Computed values

an O vacancy with added 2 H near the interface of Al2O3 on cation-terminated In0.5Ga0.5As(001), 0.1 Å into the In0.5Ga0.5As from interface 1, the upper cation-terminated (001) face of In0.5Ga0.5As against Al2O3 by TASK (remark: one site in one model; the same calculation in HSE06 missed its lab check) => transition level above valence band of In0.5Ga0.5As (+2/0) 0.21 eV